DFT results

compound; case; theory; remark; adsorption energy (negative if bound) [eV]
SiH3/α-quartz SiO2(0001), geminal silanol density 9.7 nm⁻²; adsorbed as the whole molecule, 0.70 per square nanometre; RPBE-D3//r²SCAN+rVV10; the same calculation in r2SCAN+rVV10 missed its lab check; -0.19